Computed values

zinc-blende BP, Cu atom occupying a B lattice site, 6.25% Cu | PBEsol (remark: doubtful) | total magnetization of the cell 0.406 μB | max. atomic spin moment m_s 0.069 μB
CsKO2 in C2/c, neutral K vacancy, 32-atom cell | HSE06 | total magnetization of the cell 1 μB
cubic Mn2CoAl intermetallic in F-43m, #216, Nb atom occupying a Co lattice site, 1 in 8 | r2SCAN+rVV10 (remark: doubtful) | total magnetization of the cell 60 μB | max. atomic spin moment m_s 3.620 μB
rhombohedral hafnium platinum sulfide (HfPt2S6) in R-3, #148, Bi atom occupying a Hf lattice site, 1 in 4 | optB88-vdW (remark: doubtful: the moment doesn't fit the electron count, so bands are partly filled on this k-mesh) | total magnetization of the cell 0.742 μB | max. atomic spin moment m_s 0.085 μB